crystal; symmetry; case; theory; calculated smallest valence-to-conduction band gap at the same k-point [eV]
KBiSTe; R3m; (11-20) surface, 8.6 Å film; HSE12; 2.640